Calculated properties

* tetragonal SiS2 [I-42d], P on Si's site: r2SCAN with HSE06 band edges unpaired electrons (charge +1) 0.00, unpaired electrons (charge 0) 1, unpaired electrons (charge -1) 0.00
* LiCl·H2O [Cmcm], missing H atom: r2SCAN with HSE06 band edges unpaired electrons (charge +1) 0.00, unpaired electrons (charge 0) 1, unpaired electrons (charge -1) 0.00
* tetragonal barium peroxide, Cl dopant on an O site: r2SCAN with HSE06 band edges unpaired electrons (charge +1) 0.00, unpaired electrons (charge 0) 1, unpaired electrons (charge -1) 0.00
* Ca2Al2Hf2O9 [Pbcn], Li dopant on a Ca site: r2SCAN with HSE06 band edges (remark: further charges may be stable) unpaired electrons (charge 0) 1, unpaired electrons (charge -1) 0.00
* Cu2BeSiS4 [I-42m], missing Si atom: r2SCAN with HSE06 band edges (remark: further charges may be stable) unpaired electrons (charge -3) 1, unpaired electrons (charge -4) 0.00
* ordered ZnSe0.75S0.25 [P-43m], missing Zn atom: r2SCAN with HSE06 band edges (remark: further charges may be stable) unpaired electrons (charge -1) 1, unpaired electrons (charge -2) 0.00
* KLaS2 [R-3m], K on La's site: r2SCAN+rVV10 with HSE06 band edges unpaired electrons (charge 0) 0.00, unpaired electrons (charge -1) 1, unpaired electrons (charge -2) 0.00
* trigonal yttrium oxysulphide, Mg dopant on an Y site: r2SCAN with HSE06 band edges (remark: further charges may be stable) unpaired electrons (charge 0) 1, unpaired electrons (charge -1) 0.00
* tellurium dioxide [Fdd2], Sn dopant on a Te site: r2SCAN with HSE06 band edges (remark: further charges may be stable) unpaired electrons (charge 0) 0.00, unpaired electrons (charge -1) 1, unpaired electrons (charge -2) 0.00
* ZnAs2O4 [P21/c], N on O's site, site 4e at 0.39 0.63 0.08: r2SCAN+rVV10 with HSE06 band edges unpaired electrons (charge +1) 0.00, unpaired electrons (charge 0) 1, unpaired electrons (charge -1) 0.00
* InGaAlSb3 [Imm2], Ni dopant on a Ga site: r2SCAN+rVV10 with HSE06 band edges unpaired electrons (charge -1) 2, unpaired electrons (charge -2) 1
* NbRhGe [F-43m], missing Nb atom: r2SCAN with HSE06 band edges unpaired electrons (charge +1) 0.00, unpaired electrons (charge 0) 1